[binary-encounter-Bethe (BEB) theory on Hartree-Fock orbitals with an ωB97M-V threshold] gaseous [TaCl5]2, name: tantalum pentachloride dimer (remark: not checked against measurements; Hartree-Fock's electronic state may differ from DFT's): kiz (Maxwellian, Te = 2 eV) = 4.4e-16 m³/s, kiz (Maxwellian, Te = 3 eV) = 4.8e-15 m³/s, kiz (Maxwellian, Te = 5 eV) = 3.9e-14 m³/s, kiz (Maxwellian, Te = 10 eV) = 2.3e-13 m³/s
[DFT-r2SCAN] wurtzite Ga0.75Sc0.25N doped with 4.17% Lu on the cation sites, relaxed lattice parameters and positions (zero stress), one Ga34Sc12Lu2N48 SQS, no configurational averaging (remark: not checked against measurements): √(C33^D/ρ) = 6.99 km/s